Within PET-OMat-S (machine-learned potential), the Ru-Ag compound RuAg (space group Cmmm, No. 65) is found to have a volume of 15.9 A^3/atom.

SrMn2As2O8 (space group R-3, No. 148) was studied in PBE+U, where its volume equals 13.4 A^3/atom.

the Fe-Co-Pd-Ni compound Fe2Co2PdNi3 (space group Pmm2, No. 25) (biaxially strained by +2% in the (001) plane) was studied in MACE-MPA-0 (machine-learned potential), where its volume equals 12.1 A^3/atom.

ordered Hf0.25Zr0.25Ti0.5O2 (space group Pm, No. 6) (biaxially strained by +1% in the (001) plane) was studied in MACE-MPA-0+D3(BJ) (machine-learned potential), where its volume equals 11.7 A^3/atom.